Computed values

alpha-Al$_{2}$O$_{3}$, complex formed by F replacing O and H at an interstitial site, charge -1, spin 1/2, about C1 symmetry, nucleus: H with 1 Al at 1.58 Å, part of the defect, 2.17 Å from the atom with the most spin by HSE (remark: this charge is never the stable one) → isotropic ¹H hyperfine coupling a 49.8 MHz, axial ¹H hyperfine coupling b (A∥ = a + 2b) 14.3 MHz, net spin on the atom (in its Voronoi cell) 0.143 electrons, net s spin on the atom (in its PAW sphere) 0.013 electrons, net p spin on the atom (in its PAW sphere) 0.007 electrons
ferroelectric orthorhombic HfO$_{2}$, H at an interstitial site, charge 0, spin 1/2, about C1 symmetry, nucleus: H with 1 O at 1.05 Å and 3 Hf at 2.30 to 2.54 Å, part of the defect and with the most spin by HSE (remark: this charge is never the stable one; the electron may be partly the host's own) → isotropic ¹H hyperfine coupling a 52.6 MHz, axial ¹H hyperfine coupling b (A∥ = a + 2b) 22.3 MHz, net spin on the atom (in its Voronoi cell) 0.282 electrons, net s spin on the atom (in its PAW sphere) 0.015 electrons, net p spin on the atom (in its PAW sphere) 0.018 electrons
α-GaN, complex formed by a vacant Ga site and H at an interstitial site, charge 0, spin 1, about Cs symmetry, nucleus: H with 1 N at 1.03 Å, part of the defect, 2.73 Å from the atom with the most spin by r2SCAN on HSE06 geometries → isotropic ¹H hyperfine coupling a 0.70 MHz, axial ¹H hyperfine coupling b (A∥ = a + 2b) -1.23 MHz, net spin on the atom (in its Voronoi cell) 0.007 electrons
α-quartz SiO$_{2}$, complex formed by Ge replacing Si and H at an interstitial site, charge 0, spin 1/2, about C1 symmetry, nucleus: H with 1 O at 0.97 Å, part of the defect, 2.79 Å from the atom with the most spin by HSE (remark: this charge is never the stable one) → isotropic ¹H hyperfine coupling a 0.12 MHz, axial ¹H hyperfine coupling b (A∥ = a + 2b) 1.64 MHz, net spin on the atom (in its Voronoi cell) 0.002 electrons
β-Si3N4 (space group P63/m), C on N's site next to interstitial H, charge -1, spin 1/2, on the N site with 3 Si at a mean 1.74 Å, about Cs symmetry, nucleus: H with 1 C at 1.11 Å, part of the defect, 4.66 Å from the atom with the most spin by r2SCAN on HSE06 geometries (remark: this charge is never the stable one) → isotropic ¹H hyperfine coupling a 16.5 MHz, axial ¹H hyperfine coupling b (A∥ = a + 2b) 0.83 MHz, net spin on the atom (in its Voronoi cell) 0.010 electrons
rutile SnO$_{2}$ (space group P4$_{2}$/mnm), complex formed by N replacing O and H at an interstitial site, charge +1, spin 1/2, about Cs symmetry, nucleus: H with 1 O at 0.98 Å, part of the defect, 3.05 Å from the atom with the most spin by r2SCAN on HSE06 geometries (remark: a lower, rearranged state exists) → isotropic ¹H hyperfine coupling a 0.71 MHz, axial ¹H hyperfine coupling b (A∥ = a + 2b) 2.43 MHz, net spin on the atom (in its Voronoi cell) 0.000 electrons
wurtzite ZnO (space group P6$_{3}$mc), complex formed by a vacant Zn site and H at an interstitial site, charge 0, spin 1/2, about C1 symmetry, nucleus: H with 1 O at 0.98 Å, part of the defect, 2.83 Å from the atom with the most spin by HSE → isotropic ¹H hyperfine coupling a 0.09 MHz, axial ¹H hyperfine coupling b (A∥ = a + 2b) 3.22 MHz, net spin on the atom (in its Voronoi cell) 0.000 electrons
Si$_{2}$N$_{2}$O (space group Cmc2$_{1}$), complex formed by F replacing O and H at an interstitial site, charge -1, spin 1/2, about Cs symmetry, nucleus: H with 2 Si at 1.76 to 1.77 Å, part of the defect, 1.76 Å from the atom with the most spin by HSE (remark: this charge is never the stable one) → isotropic ¹H hyperfine coupling a 262 MHz, axial ¹H hyperfine coupling b (A∥ = a + 2b) 3.15 MHz, net spin on the atom (in its Voronoi cell) 0.193 electrons, net s spin on the atom (in its PAW sphere) 0.067 electrons
h-BN (space group P6$_{3}$/mmc), complex formed by H at an interstitial site and H at an interstitial site, at the measured lattice, charge +1, spin 1/2, about Cs symmetry, nucleus: H with 1 N at 1.03 Å, part of the defect, 3.1 Å from the atom with the most spin by HSE (remark: this charge is never the stable one) → isotropic ¹H hyperfine coupling a 21.8 MHz, axial ¹H hyperfine coupling b (A∥ = a + 2b) 1.89 MHz, net spin on the atom (in its Voronoi cell) 0.012 electrons, net s spin on the atom (in its PAW sphere) 0.005 electrons
rutile TiO$_{2}$, complex formed by H at an interstitial site and H at an interstitial site, charge 0, spin 1, about C1 symmetry, nucleus: H with 1 O at 0.98 Å and 1 Ti at 2.38 Å, part of the defect, 4.92 Å from the atom with the most spin by PBEsol on HSE06 geometries → isotropic ¹H hyperfine coupling a 0.01 MHz, axial ¹H hyperfine coupling b (A∥ = a + 2b) 0.74 MHz, net spin on the atom (in its Voronoi cell) 0.000 electrons
HfZrO4 (space group Pc), interstitial H, polar orthorhombic phase, Hf and Zr in alternate (001) planes, charge 0, spin 1/2, about C1 symmetry, nucleus: H with 1 O at 1.01 Å, 2 Hf at 2.41 to 2.43 Å and 1 Zr at 2.56 Å, part of the defect, 2.56 Å from the atom with the most spin by HSE (remark: this charge is never the stable one) → isotropic ¹H hyperfine coupling a 17.6 MHz, axial ¹H hyperfine coupling b (A∥ = a + 2b) 18.3 MHz, net spin on the atom (in its Voronoi cell) 0.210 electrons, net s spin on the atom (in its PAW sphere) 0.006 electrons, net p spin on the atom (in its PAW sphere) 0.013 electrons
MgO (space group Fm-3m), vacancy of Mg next to interstitial H, charge +1, spin 1, about Cs symmetry, nucleus: H with 1 O at 0.98 Å, part of the defect, 3.14 Å from the atom with the most spin by HSE (remark: HSE06, which gave the structure, may spread the hole too far) → isotropic ¹H hyperfine coupling a 0.22 MHz, axial ¹H hyperfine coupling b (A∥ = a + 2b) 1.96 MHz, net spin on the atom (in its Voronoi cell) -0.004 electrons
bixbyite In2O3 (space group Ia-3), interstitial H next to interstitial O, charge 0, spin 1/2, about C1 symmetry, nucleus: H with 1 O at 0.98 Å, part of the defect, 3.44 Å from the atom with the most spin by PBEsol on HSE06 geometries (remark: this charge is never the stable one) → isotropic ¹H hyperfine coupling a 0.85 MHz, axial ¹H hyperfine coupling b (A∥ = a + 2b) 1.54 MHz, net spin on the atom (in its Voronoi cell) 0.001 electrons
2H-AlN, complex formed by C replacing N and H at an interstitial site, charge -1, spin 1/2, about Cs symmetry, nucleus: H with 1 C at 1.76 Å and 1 Al at 1.80 Å, part of the defect and with the most spin by PBEsol on HSE06 geometries (remark: this charge is never the stable one) → isotropic ¹H hyperfine coupling a 627 MHz, axial ¹H hyperfine coupling b (A∥ = a + 2b) 5.55 MHz, net spin on the atom (in its Voronoi cell) 0.369 electrons
monoclinic Ga$_{2}$O$_{3}$, complex formed by N replacing O and H at an interstitial site, charge +1, spin 1/2, on the O site with 3 Ga at a mean 1.87 Å, about C1 symmetry, nucleus: H with 1 O at 1.05 Å, part of the defect, 3.29 Å from the atom with the most spin by PBEsol on HSE06 geometries (remark: this charge is never the stable one) → isotropic ¹H hyperfine coupling a 0.02 MHz, axial ¹H hyperfine coupling b (A∥ = a + 2b) 1.80 MHz, net spin on the atom (in its Voronoi cell) 0.000 electrons
InGaZnO$_{4}$ (indium gallium zinc oxide) (space group P2/m), complex formed by Li replacing Zn and H at an interstitial site, Ga and Zn ordered in rows, charge +1, spin 1/2, about C1 symmetry, nucleus: H with 1 O at 0.99 Å and 1 Li at 1.82 Å, part of the defect, 3.1 Å from the atom with the most spin by r2SCAN on HSE06 geometries → isotropic ¹H hyperfine coupling a -0.18 MHz, axial ¹H hyperfine coupling b (A∥ = a + 2b) 1.52 MHz, net spin on the atom (in its Voronoi cell) -0.001 electrons